DFT results

Compound & Symmetry & Theory & net spin moment [μB per atom] \\
\hline
NaVMoO$_{6}$ & Cm & r²SCAN+U & 0.0 \\